Calculated properties

Ta((CH3)3CN)(N(CH3)2)N adsorbed on N-terminated ε-TaN(10-11) by rev-vdW-DF2 => length of the longest Ta-N bond within the adsorbed species 2.09 Å, length of the longest C-N bond within the adsorbed species 1.50 Å